With r²SCAN+D3(BJ), we obtain for C22H24S2 in P-1, #2 (remark: doubtful) a m_h* (harmonic average over directions) of 3.386 m_0.
Calculations on Fr3RbAu4 in Pmmm with DFT (PBEsol) yield a shear sound speed (polycrystalline) of 0.985 km s⁻¹ and a Debye temperature (elastic) of 98.60 K.
With DFT-LDA, we obtain for tristrontium aluminate in I4/mmm, #139 (remark: doubtful: it includes the strain energy of another functional's geometry) a formation enthalpy of -3.3 eV/atom. Experiment gives Sr3Al2O6 (Pa-3) a formation enthalpy of -3.3398 eV/atom (298 K).
With DFT (PBEsol), we obtain for BeCuGaSe3 in Cc (-0.5% biaxial strain in the (001) plane) a strain-induced change in total energy of 0.526 meV atom⁻¹ and a half-trace of the in-plane stress tensor (compression negative) of -0.790 GPa.
With HSE06+D3(BJ), we obtain for C8H4As2 in P21/c, #14 (at 1.5 gigapascals) (remark: doubtful: it relaxed to a cell whose proportions differ from the given one's by over 8%) a calculated E_g^dir of 1.418 eV.
With rev-vdW-DF2, we obtain for SnNb2Te6 in C2/m, #12 (remark: doubtful) a N(E) within ~0.2 eV of E_F of 0.533 states/eV per atom.
With rVV10, we obtain for Rb2LaSbTe3S in Pm a formation enthalpy of -1.1 eV/atom.
With r2SCAN meta-GGA, we obtain for CoCr8 in I4/mmm, #139 (+3% equibiaxial strain in (001)) (remark: doubtful) a calculated band gap of 0.0 eV.
With PBEsol+D3, we obtain for silver gallium sulfide in R-3m, #166 (sheared by +1.5% between the [11-20] and [1-100] axes) (remark: doubtful) an electron effective mass of 0.31 m_0.
Calculations on Ag2MgBaP2O8 in P-3, #147 with r2SCAN meta-GGA yield a bulk modulus B_0 of 101 GPa.
With DFT (PBEsol), we obtain for TaLaBa2O6 in R-3, #148 (-1.5% equibiaxial strain in (11-20)) (remark: doubtful: the cells may differ in a second way, such as a distortion that only some of them made, so their differences needn't come from the stated change) a m_h* (harmonic average over directions) of 1.392 m_0, a strain-induced change in total energy of 3.714 meV atom⁻¹ and a half-trace of the in-plane stress tensor (compression negative) of -2.790 GPa.
With HSE06 hybrid DFT, we obtain for Sn2C3Si3 in Amm2 (remark: doubtful: it includes the strain energy of another functional's geometry) a formation enthalpy of 0.9 eV/atom.
With MACE-MPA-0 (machine-learned potential), we obtain for Ga3Ir5 in Cmmm, #65 a bulk modulus B_0 of 262 GPa.
Calculations on CsCl3 in R-3m with PBEsol+D3(BJ) (remark: without LO-TO splitting) yield an ω_max(Γ) of 276 cm⁻¹.
With r2SCAN meta-GGA, we obtain for IrSn4 in Ccce a maximum first-shell bond length around iridium of 2.765 Å.
Calculations on Pt2RhFe5 in I4/mmm, #139 (-1% equibiaxial strain in (001)) with DFT (PBEsol) yield a half-trace of the in-plane stress tensor (compression negative) of -2.811 GPa.